Calculated properties

We ran BLYP on Ge1 Pt1 W1 in No. 189 and found that its average DOS within approximately ±0.2 eV of the Fermi level is 0.685 states/eV per atom.

When beta-niobium subnitride in No. 162 (biaxial ε$_{∥}$ = -2.4%, (0001) plane) is calculated with revTPSS (remark: doubtful: the k-mesh, or the interpolation on it, may be too coarse), the average DOS within approximately ±0.2 eV of the Fermi level is 0.358 states/eV per atom.

We ran r²SCAN+rVV10 on Ti2VPtAl4 in Pmmm (at 4 GPa) (remark: doubtful) and found that its average DOS within approximately ±0.2 eV of the Fermi level is 0.458 states/eV per atom, its spin polarization near E$_{F}$ is 52.08 % and its max. atomic spin moment m$_{s}$ is 1.190 Bohr magnetons.

We ran PBEsol on α-diplatinum silicide (+1% (001) biaxial strain, out-of-plane dimension fixed) and found that its average DOS within approximately ±0.2 eV of the Fermi level is 0.266 states/eV per atom, its average Fermi velocity is 9.953 10⁵ m/s, its strain energy is 4.989 meV/atom and its mean biaxial stress (tension positive) is 5.130 GPa.